Relaxed structures from a DFT study of interstitial Pt in Ga7AlAs8 (F-43m)

They can include metastable forms and reference structures, such as a clean host or a free molecule. Learned potentials proposed many of the starting structures, and made any amorphous part.

A periodic cell (Al4As32Ga28Pt), relaxed in HSE06 with forces of up to 0.20 eV/Å left:
65
Lattice="0 11.3396 0 -11.3396 0 0 0 0 11.3396" pbc="T T T"
Ga -8.484 8.481 0.006
As -4.207 4.201 1.224
As -7.148 1.424 1.371
As -1.382 1.38 1.441
As -9.951 4.269 1.393
As -7.067 7.067 1.43
As -1.407 7.162 1.356
As -9.911 9.917 1.397
As -4.275 9.948 1.397
Ga -8.532 0.014 2.823
Ga -11.313 2.834 2.839
Ga -5.708 2.758 2.781
Ga -8.548 5.682 2.824
Ga -2.7 5.703 2.752
Ga -5.685 8.548 2.834
Ga -0.004 8.537 2.823
Ga -2.853 11.33 2.832
Pt -4.926 5.035 3.473
As -4.274 1.402 4.233
As -1.382 4.262 4.232
As -9.95 7.113 4.237
As -1.419 9.935 4.246
As -7.118 9.951 4.237
As -9.94 1.398 4.261
As -7.234 4.248 4.294
As -4.283 7.249 4.334
Ga -2.887 2.895 5.619
Al -0.035 0.017 5.672
Ga -8.524 2.752 5.725
Ga -11.316 5.66 5.658
Al -5.741 5.711 5.724
Ga -8.537 8.537 5.65
Ga -2.743 8.511 5.728
Ga -5.664 11.321 5.658
As -1.459 1.459 7.043
As -7.06 1.388 7.109
As -9.922 4.241 7.08
As -4.285 4.284 7.092
As -7.144 7.134 7.096
As -1.381 7.052 7.116
As -9.95 9.944 7.08
As -4.242 9.914 7.074
Ga -8.52 -0.001 8.504
Ga -2.843 0.016 8.469
Ga -5.657 2.842 8.511
Ga -0.026 2.84 8.473
Ga -8.534 5.684 8.49
Ga -2.857 5.666 8.508
Ga -11.323 8.506 8.518
Ga -5.687 8.528 8.486
As -9.95 1.424 9.898
As -4.259 1.391 9.91
As -1.425 4.249 9.904
As -7.111 4.264 9.885
As -9.926 7.082 9.938
As -4.275 7.107 9.894
As -7.102 9.928 9.92
As -1.428 9.936 9.894
Al -5.693 0.011 11.326
Ga -2.748 2.732 11.29
Ga -8.542 2.867 11.299
Ga -5.679 5.667 11.291
Al -0.027 5.672 11.321
Ga -2.875 8.543 11.3
Ga -11.332 11.322 11.323

A periodic cell (Al4As32Ga28Pt), relaxed in DD-RSH-CAM with forces of up to 0.22 eV/Å left:
65
Lattice="0 11.3396 0 -11.3396 0 0 0 0 11.3396" pbc="T T T"
Ga -8.478 8.477 0.009
As -4.202 4.2 1.236
As -1.404 7.16 1.348
As -7.148 1.42 1.363
As -1.379 1.379 1.443
As -9.954 4.274 1.39
As -7.062 7.064 1.434
As -9.909 9.913 1.396
As -4.278 9.955 1.392
Ga -8.533 0.014 2.822
Ga -11.314 2.837 2.839
Ga -5.715 2.758 2.779
Ga -8.546 5.678 2.827
Ga -2.71 5.711 2.755
Ga -5.678 8.547 2.835
Ga -0.006 8.536 2.821
Ga -2.853 11.331 2.833
Pt -4.947 5.04 3.476
As -4.277 1.403 4.231
As -1.388 4.266 4.229
As -9.951 7.112 4.236
As -1.416 9.938 4.247
As -7.117 9.95 4.234
As -9.945 1.394 4.265
As -7.233 4.24 4.3
As -4.267 7.243 4.331
Ga -2.891 2.897 5.616
Ga -8.539 8.539 5.647
Al -0.037 0.017 5.673
Ga -8.525 2.747 5.729
Ga -11.317 5.659 5.657
Al -5.739 5.713 5.722
Ga -2.737 8.513 5.733
Ga -5.663 11.32 5.657
As -1.458 1.459 7.037
As -7.057 1.385 7.112
As -9.922 4.24 7.08
As -4.288 4.29 7.088
As -1.377 7.05 7.12
As -7.14 7.134 7.088
As -9.953 9.949 7.076
As -4.241 9.914 7.074
Ga -2.844 0.019 8.468
Ga -5.656 2.844 8.511
Ga -0.028 2.84 8.472
Ga -8.532 5.685 8.488
Ga -2.856 5.666 8.51
Ga -11.321 8.507 8.519
Ga -5.686 8.528 8.485
Ga -8.52 11.337 8.506
As -9.953 1.423 9.897
As -4.263 1.391 9.916
As -7.111 4.265 9.886
As -1.422 4.252 9.907
As -9.927 7.078 9.943
As -4.276 7.106 9.894
As -7.099 9.928 9.922
As -1.429 9.938 9.892
Al -5.695 0.011 11.324
Ga -2.746 2.734 11.294
Ga -8.545 2.868 11.296
Ga -5.674 5.664 11.295
Al -0.027 5.672 11.32
Ga -2.876 8.544 11.298
Ga -11.331 11.32 11.324
